Calculated properties

1. diamond (carbon), O_{C}–O_{C} center, charge -1, Cs but nearly C2h symmetry, atom: the defect's O with the shorter distance to its nearest C, with 2 C as neighbours: r²SCAN bond angle C-O-C 128 degrees